First-principles data

## lead chloride (space group P4$_2$/mnm)
DFT (PBE) results
theoretical energy band gap: 3.06 eV
experiment: PbCl2 (orthorhombic, Pnma): band gap = 4.88 eV (298 K)

## chromium germanium telluride, 2D form, biaxially strained in plane by +2.4%
DFT (PBEsol) results
magnetic moment: 0.60 μB/atom

## InBSb2 (space group P-4m2)
DFT (PBEsol) results
density: 6.029 g cm⁻³
nearest-neighbor distance averaged over all atoms: 2.466 angstrom
length of lattice vector a: 4.059 angstrom
lattice parameter c: 6.169 angstrom
average distance from the Sb site to its 2 nearest neighbors: 2.369 angstrom

## Y$_3$Fe$_3$Ge$_2$Si (space group P6$_3$/mmc)
DFT (PBE) results
length of lattice vector a: 4.149 angstrom
lattice parameter c: 22.66 angstrom

## BaSr$_2$Ti$_3$O$_9$ (space group P$\bar{3}$m1)
DFT (PBE) results
average volume per atom: 12.5 Å³/atom

## hexagonal MnNiGe, +1.5% uniaxial deformation along [1$\bar{1}$00]
DFT (PBE) results
electronic density of states near the Fermi level (within about 0.2 eV): 0.713 states/eV per atom
spin polarisation near the Fermi level: -20.72 %
maximum spin magnetic moment on a single atom: 2.936 μB
strain-induced change in total energy: 1.473 meV atom⁻¹
uniaxial stress σ (positive in tension): 2.696 GPa

## zinc sulfide (space group P3m1), biaxial ε$_∥$ = +1.2%, (0001) plane
PET-OMat-S (machine-learned potential) results
strain-induced change in total energy: 2.633 meV atom⁻¹
mean biaxial stress (tension positive): 1.717 GPa

## ordered InP$_{0.5}$As$_{0.5}$ (space group F$\bar{4}$3m), biaxial ε$_∥$ = -1.6%, (001) plane
DFT (PBEsol) results
density: 5.309 g cm⁻³
nearest-neighbor distance averaged over all atoms: 2.558 angstrom
shortest bond length from As to its first coordination sphere: 2.585 angstrom
maximum distance from As to its first-shell neighbors: 2.605 angstrom
strain perpendicular to the (001) plane: 1.767 %

## PbSi$_2$Ge$_3$ (space group Cm), biaxial ε$_∥$ = +1.5%, (100) plane
DFT (PBEsol) results
average volume per atom: 24.6 Å³/atom

## ordered KTa$_{0.5}$Nb$_{0.5}$O$_3$ (space group Pm), biaxial ε$_∥$ = -1.5%, (001) plane
HSE06@PBE results
theoretical energy band gap: 3.68 eV
experiment: unstrained KTa0.5Nb0.5O3 (alloy): band gap = 3.6 eV

## ordered Mg$_{0.5}$Zn$_{0.5}$Lu$_2$Pd (space group R$\bar{3}$m)
WC results
electronic density of states near the Fermi level (within about 0.2 eV): 0.535 states/eV per atom

## ScZnAlO$_4$ (space group R3m)
DFT (PBEsol) results
remark: without LO-TO splitting
maximum zone-center phonon frequency (no LO-TO splitting): 693 cm⁻¹

## wurtzite gallium nitride (space group P6$_3$mc)
PBE0 results
theoretical energy band gap: 3.53 eV
experiment: band gap = 3.44 eV (hexagonal, 298 K)

## ordered Sn$_{0.5}$Si$_{0.5}$C (space group P6$_3$mc), -1.5% axial strain along [0001] at fixed cross-section
B3LYP results
remark: doubtful: it includes the strain energy of another functional's geometry
strain-induced change in total energy: 4.922 meV atom⁻¹

## thortveitite-type calcium pyroarsenate
DFT (PBE) results
average volume per atom: 15.1 Å³/atom

## antifluorite copper(I) telluride, at 6 gigapascals
PET-OMat-S (machine-learned potential) results
average volume per atom: 18.1 Å³/atom

## RuCu2Al6 (space group I4/mmm), at 1.5 GPa
vdW-DF-cx results
average volume per atom: 16.3 Å³/atom

## nickeline (NiAs) (space group P63/mmc)
WC results
electronic density of states near the Fermi level (within about 0.2 eV): 0.575 states/eV per atom
average Fermi velocity: 5.399 10⁵ m/s

## GaAlO$_3$ (space group R3m), -1% uniaxial deformation along [1$\bar{1}$00]
PBE+D3(BJ) results
average volume per atom: 10.4 Å³/atom

## Ta$_2$RuN$_3$ (space group P3)
MACE-MPA-0 (machine-learned potential) results
lowest zone-centre optic mode frequency (negative when imaginary): 11.34 cm⁻¹

## Pb2RuSnO6 (space group P4/mmm)
DFT (PBE) results
density: 9.081 g cm⁻³
nearest-neighbor distance averaged over all atoms: 2.178 angstrom
length of lattice vector a: 4.023 angstrom
lattice parameter c: 8.251 angstrom
average distance from the Pb site to its 12 nearest neighbors: 2.869 angstrom

## hcp copper, (11$\bar{2}$0)-plane biaxial strain: +2.4%, cell clamped out of plane
ADP (force field) results
remark: without LO-TO splitting
maximum zone-center phonon frequency (no LO-TO splitting): 228 cm⁻¹

## Zr$_2$Ta$_3$C$_5$ (space group C2/m), biaxial ε$_∥$ = +1.5%, (001) plane
DFT (PBEsol) results
electronic density of states near the Fermi level (within about 0.2 eV): 0.297 states/eV per atom
strain-induced change in total energy: 10.23 meV atom⁻¹
mean biaxial stress (tension positive): 9.277 GPa

## ordered GeS$_{0.5}$Te$_{0.5}$ (space group Cm)
DFT (PBEsol) results
remark: doubtful: the gap is so narrow that the bands may be inverted
m$_h$* (harmonic average over directions): 0.077 m_e